First-principles data

At the DFT-HSE06 level, NaAlSe2 [C2/c] (+1.6% biaxial strain in the (001) plane) shows a lattice parameter a of 8.903 angstrom, a lattice constant b of 9.504 angstrom, a lattice parameter c of 6.214 angstrom, a ρ of 3.285 g/cc, a nearest-neighbor distance averaged over all atoms of 2.533 angstrom and a smallest first-neighbour distance of aluminum of 2.399 angstrom. According to DFT-r2SCAN, Cu₅Sc [P6/mmm] has a resistivity ρ at 300 K of 13 uOhm cm. According to DFT-r2SCAN, F₆NbZn [P312] (under biaxial strain of +1.6% in the (0001) plane) has a relative change in the (0001) interplanar spacing of -1.223 %. According to DFT-HSE06, N₃Zr₄ [R3̄m] has a volume per atom of 14 Å^3/atom.